Task: estimate the r²SCAN+SOC result for GaPtV₆ (Pm3̄).
Answer: calculated E_g 0.00 eV

Q: What does PBEsol+DMFT give for Pb2TiS3Se3 (P3m1) (on the lattice of Sn2TiS3Se3)?
A: The calculated E_g is 0.00 eV.

Task: estimate the CAM-B3LYP result for ZnVCaF₆ (P312) (+3.6% biaxial strain in the (0001) plane).
Answer: calculated E_g 6.13 eV

Task: estimate the r²SCAN+D3(BJ) result for AgPdC₄N₄ (Cmcm).
Answer: calculated E_g 0.00 eV

Q: What does PBEsol+DMFT give for triiron silicide (Fm3̄m) (-2.4% uniaxial strain along [001])?
A: The calculated E_g is 0.00 eV.
When unstrained Fe3Si (Fm-3m) is measured, the band gap is 0 eV (metallic, no gap).

Q: What does hybrid DFT (HSE06) give for RhCr (Pmma) (at 4 GPa)?
A: The calculated E_g is 0.00 eV.

Task: estimate the HSE03 result for Ni₅SiAs (P4/mmm) (-1% uniaxial strain along [001]).
Answer: calculated E_g 0.00 eV

Q: What does DFT-PBEsol give for MnEuSbF (Pmmn) (at 1.5 GPa)?
A: The calculated E_g is 0.00 eV.

Q: What does hybrid DFT (HSE06) give for Cu₃TlSe₂ (C2/m)?
A: The calculated E_g is 0.92 eV.

Q: What does hybrid DFT (HSE06) give for Ru₃CuNi₂Pt₂ (Fmmm) (-2% biaxial strain in the (001) plane)?
A: The calculated E_g is 0.00 eV.

Q: What does hybrid DFT (HSE06) give for B₂NP (R3m) (+4.5% biaxial strain in the (10-10) plane, other dimensions held)?
A: The calculated E_g is 0.85 eV.

Q: What does HISS+SOC give for ordered Hg₀.₂Zn₀.₈S₀.₈Se₀.₂ (Imm2)?
A: The calculated E_g is 2.53 eV.